Simulation summary

r2SCAN+rVV10 gives ZnSb(100)/MgAl2O4(100) an interface dipole potential step ΔV of -0.21 eV.